Simulation summary

At the HSE06 ΔSCF on r2SCAN+rVV10 geometries level, a Hf atom (bonded to 10 C and 2 Cl, and to O of the surface) of intact adsorbed HfCp2Cl2 on hydroxylated monoclinic HfO$_2$ ($\bar{1}$11) facet with 2.3 terminal OH and 2.3 μ-OH groups per nm² (surface concentration Γ = 0.76 nm⁻²) (remark: its lab check passed, but had no case like this; less sure for a transition metal in a compound) shows a XPS chemical shift of Hf 4f7/2 from the substrate component of 0.25 eV.